DFT results

crystal & symmetry & method & plasma frequency [eV] & rms Fermi velocity [×10⁵ m/s] & resistivity times mean free path [×10⁻¹⁶ Ω m²] & lowest plasma frequency [eV] & highest plasma frequency [eV] & resistivity times mean free path along best axis [×10⁻¹⁶ Ω m²] \\
\hline
Sc4RhCu2Ag & R-3m, No. 166 & r2SCAN meta-GGA & 4.79 & 4.64 & 10.5 & 4.58 & 4.90 & 10.1 \\